Computed values

alpha-quartz GeO2, Al incorporated on the Ge sublattice, charge +1, spin 1, about C2 symmetry, nucleus: Ge with 4 O at 1.71 to 1.86 Å, 1.86 Å from the atom with the most spin, mean of 2 alike by HSE06 hybrid DFT (remark: the isotropic part lacks core polarization) → ⁷³Ge principal hyperfine coupling constant of smallest magnitude 5.46 MHz, germanium-73 hyperfine tensor eigenvalue with the middle absolute value 5.74 MHz, principal component of A(⁷³Ge) with the largest absolute value 6.15 MHz
CuAu-I ordered In0.5Ga0.5As in P-4m2, C–Sn defect pair (C_As–Sn_In), ordered alloy, lowest-energy configuration for each charge state by DD-r²SCAN (remark: not checked against measurements) → minimum principal component of the elastic dipole tensor for q = 0 (positive = expansive) -12.7 eV, intermediate eigenvalue of the elastic dipole tensor in charge state 0 (positive for lattice expansion) -12.6 eV, maximum eigenvalue of the elastic dipole tensor Pij for q = 0 (positive = expansive) -10.6 eV